compound; space group; case; method; result
W2Mo; Cmmm; -; r2SCAN; "lattice constant a 4.474 Å; lattice parameter b 13.41 Å; length of lattice vector c 3.162 Å"
Hf2Nb2CN2; Imm2; (010)-oriented surface, 6.7 Å thick; r2SCAN; WF 3.04 eV
ZrGe5N8; I-4; -; M06; calculated E_gap 3.58 eV
Ge2Si; P-3m1; (10-10) surface, 13.7 Å film, hydrogen-capped; LDA; electron affinity 3.81 eV